Simulation summary

Within PET-OMAD-S (machine-learned potential), wurtzite zinc sulfide (started as wurtzite) is found to have an energy relative to the P63mc structure of 1.72 meV/atom.